Computed values

crystal	symmetry	system	observed	method	remark	result
scandium oxyiodide	P6cc	Cr replacing Sc (Cr$_{Sc}$)	-	the study of a defect (r²SCAN+rVV10, against HSE06's band edges)	-	ΔE$_{f}$ of the defect at midgap under optimal growth conditions for its formation 1.54 eV
Al$_{3}$C$_{10}$N$_{4}$Si$_{11}$	P$\bar{4}$m2	dilute limit of Cu doping	-	DFT (PBEsol)	-	enthalpy of solution of Cu -0.22 eV; enthalpy of solution of Cu at saturation -0.07 eV; misfit volume of Cu 4.0 Å3; heat of solution at saturation minus that from the element 0.16 eV
Bi$_{6}$O$_{13}$Sr$_{4}$	Amm2	without spin polarization	-	hybrid DFT (HSE06)	-	average volume per atom 18.2 Å³/atom
GaGd$_{2}$Hf$_{3}$N$_{3}$ (10$\bar{1}$) surface	C2/m	-	-	DFT (r2SCAN)	-	specific surface energy 1.99 J m-2
CaCuF$_{4}$	I4/mcm	-	-	r²SCAN, with faces that a learned potential relaxed and DFT didn't	-	formation energy of a 5 nm nanoparticle from MLIP-relaxed slabs (no DFT relaxation) -2.989 eV atom⁻¹
AuO$_{27}$Zn$_{26}$	I4/mmm	-	-	r²SCANh	-	density ρ 7.31 g/cc; energy above the convex hull of competing phases 139 meV per atom
ordered Hf$_{0.5}$Zr$_{0.5}$F$_{4}$	C2	-	-	hybrid DFT (HSE06)	-	calculated minimum direct energy gap 7.42 eV
Ir$_{2}$LaO$_{6}$	P$\bar{3}$1m	neutral O vacancy (V$_{O}$), oxygen-rich environment	-	DFT (r2SCAN)	-	energy of formation 3.23 eV
AsCa$_{3}$NaSe$_{3}$Zn	P4/nmm	neutral Se vacancy (V$_{Se}$)	-	r²SCAN+rVV10	-	change in net spin moment caused by a single vacancy 0.00 μB
α-quartz germanium(IV) oxide	P3$_{2}$21	-	density = 4.228 g/cm³ (hexagonal, α-quartz type), cohesive energy = 4.9094 eV per atom (hexagonal, 0 K)	DFT (r2SCAN)	-	density ρ 4.26 g/cc; energy above the convex hull of competing phases 58 meV per atom; cohesion energy 4.95 eV atom⁻¹
Ge$_{2}$Li$_{8}$Se$_{7}$Te	P2$_{1}$/m	-	-	r²SCAN+rVV10	-	density ρ 3.68 g/cc; energy above the convex hull of competing phases 19 meV per atom; cohesion energy 3.40 eV atom⁻¹
AgCTi$_{2}$	Cmcm	-	-	DFT (r2SCAN)	-	density ρ 6.43 g/cc; cohesion energy 5.50 eV atom⁻¹; electronic DOS g(E$_{F}$) 0.597 per eV per atom
NRe$_{3}$	Cmcm	-	-	a learned potential, on a structure that the potential relaxed and DFT didn't	-	volume after relaxation with a machine-learning interatomic potential instead of DFT 12.35 Å³/atom; MLFF formation energy E$_{form}$ of the MLFF-optimised structure without DFT re-optimisation 0.322 eV atom⁻¹; MLIP energy above competing phases (MLIP-relaxed structure, no DFT relaxation) 339 meV per atom
MoO$_{15}$TaTcW$_{2}$	P$\bar{1}$	-	-	DFT (r2SCAN)	-	E$_{form}$ -2.17 eV atom⁻¹
As$_{2}$Ba$_{2}$Sr	P2$_{1}$/c	-	-	r²SCAN+rVV10	-	average volume per atom 40.7 Å³/atom
ilmenite CdTiO3	R-3	N on O's site	-	the study of a defect (r²SCAN+rVV10, along one configuration coordinate)	-	room-temperature linewidth of the acceptor emission band 0.63 eV; total Huang-Rhys (HR) factor of the defect centre 16.8
O$_{5}$Pb$_{2}$W	Cc	-	-	r²SCAN+rVV10	-	E$_{form}$ -1.90 eV atom⁻¹
CPd$_{32}$	Pm$\bar{3}$m	without spin polarization	-	DFT (r2SCAN)	-	calculated band gap E$_{g}$ 0.00 eV
Al$_{2}$CaCu$_{3}$ (110) surface	Cmmm	-	-	the study of adsorption in HSE06 (starting from r²SCAN's structures)	-	E$_{ads}$ of NH (HSE06) -0.73 eV; E$_{ads}$ of NH$_{2}$ (HSE06) -0.78 eV; HSE06-calculated ΔΔE_ads(NH − NH$_{2}$) 0.05 eV
Ca$_{2}$O$_{3}$Sr	Immm	interstitial Ru atom (Ru$_{i}$)	-	the study of a defect (r²SCAN, against HSE06's band edges)	-	ΔE$_{f}$ of the defect at midgap under optimal growth conditions for its formation 7.16 eV; E$_{f}$(Ru_i) at E$_{F}$ = E$_{VBM}$ + E$_{g}$/2 with μ_Ru at its elemental value 7.16 eV
PbSnTe3	Pnma	-	-	r²SCAN+rVV10	-	density ρ 7.01 g/cc; energy above the convex hull of competing phases 46 meV per atom; cohesion energy 3.08 eV atom⁻¹; electronic DOS g(E$_{F}$) 0.13 per eV per atom
BeGa$_{3}$Ta$_{2}$Zr$_{3}$ (11$\bar{2}$0) surface	P6$_{3}$/mcm	-	-	DFT (PBEsol)	-	specific surface energy 2.20 J m-2
GaNaSe$_{2}$ (100) surface	Pna2$_{1}$	-	-	r²SCAN+rVV10	-	ionization potential (IP) 5.60 eV
AlAuO$_{5}$Y$_{2}$ (11$\bar{2}$0) surface	P31m	-	-	DFT (r2SCAN)	may be polar	specific surface energy 1.03 J m-2